Simulation summary

Q: What does DFT-r2SCAN give for Ca3Zn8Al [#160]?
A: The worst-axis resistivity scaling figure of merit ρ0 × λ is 18.3 ×10⁻¹⁶ Ω m².

Q: What does r²SCAN+U give for MgV4O10 [P-1]?
A: The 300 K effective density of valence-band states NV is 1.9e+20 cm⁻³, the energy offset ΔE to the next same-spin valence band is 0.13 eV and the energy offset to the valence-band maximum of the other spin channel is 1.54 eV.

Task: estimate the r²SCAN+rVV10 shifted to the HSE06 gap result for PaP2O6F2 [#164].
Answer: static refractive index n(0) 1.61, electronic dielectric constant 2.60, refractive index at 589 nm 1.63, birefringence Δn at long wavelengths 0.061, 589 nm birefringence 0.063 and Abbe number 66

Task: estimate the r²SCAN+U+rVV10 result for PbMnGe2Cl8 [#2].
Answer: E_form -1.14 eV atom⁻¹

Task: estimate the r²SCAN+SOC result for Ni4Pt [Imma].
Answer: μ_orb of Pt (spins ∥ b) 0.111 Bohr magnetons and orbital moment per Pt atom (M ∥ a) 0.107 Bohr magnetons

Task: estimate the r²SCAN+U result for RbTl2Cu2F7 [#139].
Answer: Cu-site μ_spin magnitude (incl. SOC) 0.79 Bohr magnetons

Task: estimate the DFT-r2SCAN result for Sc2WB6 [#191].
Answer: elastic constant C11 614 GPa, elastic constant C12 48.4 GPa, elastic constant C13 119 GPa, elastic constant C33 422 GPa and elastic constant C44 249 GPa

Task: estimate the DFT-HSE06 result for CsHICl [#6].
Answer: computed smallest direct band-gap energy Eg,dir 4.99 eV, computed electronic band gap Eg with SOC included 4.72 eV and computed smallest direct gap including spin–orbit coupling (SOC) 4.72 eV

Task: estimate the DFT-r2SCAN result for Mg2MnPd5 [Pbam].
Answer: Mn 3d PDOS at EF (states/eV/Mn atom) 0.11 and Pd 4d PDOS at EF (states/eV/Pd atom) 0.16

Task: estimate the r²SCAN+rVV10 result for AgSbSBr2 [#63].
Answer: computed smallest direct band-gap energy Eg,dir 0.53 eV and computed electronic band gap Eg with SOC included 0.48 eV

Task: estimate the r²SCAN+rVV10 result for TeSe2 [#4].
Answer: main component Vzz of the EFG tensor at Te -94.0 ×10²¹ V/m² and Te quadrupolar asymmetry parameter ηQ 0.20

Task: estimate the DFT-r2SCAN result for Pd2Cu2Zn7 [Imm2].
Answer: ħω_p (intraband, unscreened) 6.96 eV, minimum unscreened plasma energy over polarizations 6.42 eV, lowest plasmon energy ħω_pl 12.84 eV, localized surface plasmon resonance quality factor −ε1/ε2 at 633 nm 1.0, opaque-surface solar absorptance α_sol 26 % and daylight transmittance of a 10 nm film 31 %